{"formula": "Ba2HgSnH8", "sg": "P4mm", "xc": "PBE+D3(BJ)", "mean density of states in a window of roughly ±0.4 eV centred on E_F [states/eV per atom]": 0.096}
{"formula": "PdNi3GeSi", "sg": "Pmma", "xc": "PBEsol", "mean density of states in a window of roughly ±0.4 eV centred on E_F [states/eV per atom]": 0.580}